compound  symmetry  case  functional  remark  result  measured
Ga3Al3N5P  Pmm2  uniaxial strain ε = -1% along [010]  r²SCAN  -  energy relative to the unstrained cell 0.927 meV/atom; uniaxial stress, positive in tension -2.396 GPa  -
PtF3 (platinum trifluoride)  P321  -  r²SCAN  -  density of states within about 0.4 eV of the Fermi level 0.367 states/eV per atom  -
CaNiSn  P4/nmm  -  r²SCAN  -  lattice constant a 4.450 Å; lattice constant c 6.804 Å; density 5.362 g/cm³; mean distance to the nearest neighbour 2.743 Å; shortest distance from Ca to its first shell of neighbours 3.069 Å; longest distance from Ca to its first shell of neighbours 3.420 Å  -
AuScO2  R-3m  -  PBEsol+U  -  static dielectric constant 15.2  -
Na5FCl4  I4/mmm  on the lattice of Ag5FCl4  r²SCAN  -  mean distance to the nearest neighbour 2.549 Å; mean distance from the Na site to its first shell of neighbours 2.648 Å  -
PdB2SiO6  R-3  -  CHGNet 0.3.0 (machine-learned potential)  without LO-TO splitting  highest zone-center phonon frequency 1057 cm⁻¹  -
Li5Si  P-62m  -  GGA-PBEsol  -  density of states within about 0.2 eV of the Fermi level 0.304 states/eV per atom  -
Na2ScTiSe4  P2/m  -  GGA-PBEsol  -  spin polarisation near the Fermi level 75.08 %; largest spin moment on one atom 0.723 μB  -
ScPt2Zn  Fm-3m  -  r²SCAN  -  formation energy -0.99 eV per atom  -
Ag8In3  C2/m  shear strain of +1.2% between the [100] and [010] directions  LDA  -  theoretical band gap 0.00 eV  -
TiCo4Ge3  I4/mmm  ε_biax = +2.4% in the (001) plane, all other strains zero  GGA-PBEsol  -  mean distance to the nearest neighbour 2.500 Å; shortest distance from Ti to its first shell of neighbours 2.537 Å; longest distance from Ti to its first shell of neighbours 2.954 Å  -
rutile lead(IV) oxide  -  +2% (001) biaxial strain  HSE06  -  onset of strong absorption (10 per μm) 2.100 eV; reflectance at 589 nm 18.41 %; refractive index at 589 nm 2.392; extinction coefficient at 589 nm 0.470; refractive index at 193 nm 1.793; extinction coefficient at 193 nm 0.986  unstrained PbO2 (plattnerite, P42/mnm): refractive index = 2.3 (at 671 nm, nearly opaque, no birefringence seen)
NaLiB2C2  P-6m2  -  CHGNet 0.3.0 (machine-learned potential)  -  volume 8.7 Å³ per atom  -
TiFeO3  R-3c  -  PBEsol+DMFT  not the ground state  largest lasting moment of a d shell in the paramagnet 3.781 μB; largest instantaneous moment of a d shell 3.820 μB  -
Hf5TaC6  C2/m  -  optB88-vdW  -  theoretical band gap 0.00 eV  -
lacunar spinel Nb4GaS8  -  -  PBEsol+DMFT  -  largest lasting moment of a d shell in the paramagnet 0.185 μB; largest instantaneous moment of a d shell 1.679 μB; mass enhancement of the quasiparticles 1.155  -